According to PBEsol, cubic V4SbSe8 (F-43m) has a formation energy from the elements of -0.61 eV per atom.
At the SevenNet-l3i5 (machine-learned potential) level, rhombohedral TiTaCN (R3m) shows a formation energy from the elements of -1.13 eV per atom.
According to PET-OMat-S (machine-learned potential), hexagonal Sr6Cu5AgZn6 (P-6) has a formation energy from the elements of -0.12 eV per atom.
According to HSE06+D3(BJ), TiHfTaSe6 (Cm) (remark: doubtful: it includes the strain energy of another functional's geometry) has a formation energy from the elements of -1.20 eV per atom.
At the r2SCAN level, orthorhombic Ba2Au5Ag5 (Pmmm) shows a formation energy from the elements of -0.39 eV per atom.
At the MS0 level, Mg2Au2Ag3 (C2/m) (remark: doubtful: it includes the strain energy of another functional's geometry) shows a formation energy from the elements of -0.36 eV per atom.
According to PBEsol, orthorhombic HfTiSe4 (Imma) has a formation energy from the elements of -1.20 eV per atom.
At the PBEsol level, tetragonal Li4LaSb3O8 (I4mm) shows a formation energy from the elements of -1.84 eV per atom.
At the r2SCAN level, monoclinic Al3InGa2Te6 (Cm) shows a formation energy from the elements of -0.27 eV per atom.
At the PBEsol level, SnGe4Si7 (Cm) shows a formation energy from the elements of 0.06 eV per atom.
According to SCAN, tetragonal La2Pt2In (P4/mbm) (remark: doubtful: it includes the strain energy of another functional's geometry) has a formation energy from the elements of -1.25 eV per atom.
At the PBEsol level, hexagonal NbMoSi (P-62m) shows a formation energy from the elements of -0.60 eV per atom.
According to r2SCAN-L, Nb8As3P5 (Pmm2) (remark: doubtful: it includes the strain energy of another functional's geometry) has a formation energy from the elements of -0.90 eV per atom.
At the PBEsol+D3 level, monoclinic K5H3F2 (C2/m) shows a formation energy from the elements of -1.38 eV per atom.
According to r2SCAN+rVV10, monoclinic In2SSe2 (C2/m) has a formation energy from the elements of -0.68 eV per atom.
According to PBEsol, tetragonal Mg5La4Y (P4/mmm) has a formation energy from the elements of -0.09 eV per atom.
In experiments on ZnSiAs2 (I-42d), the formation enthalpy is -92.9 kJ/mol. At the r2SCAN+rVV10 level, chalcopyrite ZnSiAs2 (I-42d) (remark: doubtful: it includes the strain energy of another functional's geometry) shows a formation energy from the elements of -0.26 eV per atom.
At the r2SCAN+rVV10 level, orthorhombic CoGeTe (Pbca) shows a formation energy from the elements of -0.16 eV per atom.
At the PET-OMAD-S (machine-learned potential) level, rhombohedral Ge9C (R3m) shows a formation energy from the elements of 0.26 eV per atom.
At the PET-OMAD-S (machine-learned potential) level, Pd3B (P6322) shows a formation energy from the elements of -0.27 eV per atom.
At the HSE06 level, K3F2Br (Immm) shows a formation energy from the elements of -2.48 eV per atom.
According to r2SCAN, monoclinic Au3InGaSb (P21/m) has a formation energy from the elements of -0.14 eV per atom.
According to MACE-MPA-0 (machine-learned potential), monoclinic Hf4Mn2Fe5Co (C2/m) has a formation energy from the elements of -0.34 eV per atom.
According to r2SCAN+D3(BJ), an atomically thin sheet of diindium pentatelluride(II) (C2/c) (1L nanosheet) (remark: doubtful: the cells may differ in a second way, such as a distortion that only some of them made, so their differences needn't come from the stated change) has a formation energy from the elements of -0.21 eV per atom.
According to MACE-MPA-0 (machine-learned potential), trigonal ScPd2AgGa2 (P-3m1) has a formation energy from the elements of -0.61 eV per atom.
At the SG4 level, Sr3Mg2Zn7 (C2/m) (remark: doubtful: it includes the strain energy of another functional's geometry) shows a formation energy from the elements of -0.14 eV per atom.
At the r2SCAN+rVV10 level, orthorhombic BaPd2Al5 (Immm) shows a formation energy from the elements of -0.63 eV per atom.
At the r2SCAN level, IrCo4 (I4/m) shows a formation energy from the elements of -0.01 eV per atom.
At the PET-MAD-S 1.6 (machine-learned potential) level, hexagonal HfAuZn4 (P6/mmm) shows a formation energy from the elements of -0.26 eV per atom.
According to LDA, monoclinic CdMgZn4O6 (Cm) (remark: doubtful: it includes the strain energy of another functional's geometry) has a formation energy from the elements of -1.71 eV per atom.
At the r2SCAN+D3(BJ) level, trigonal GeGaSbSe (P3m1) shows a formation energy from the elements of -0.27 eV per atom.
At the PET-OMat-S (machine-learned potential) level, rhombohedral RbScS2 (R-3m) shows a formation energy from the elements of -1.72 eV per atom.